- C10H10Cl2CoN2O2 (space group C2/c): r²SCAN+rVV10 magnetisation 0.12 T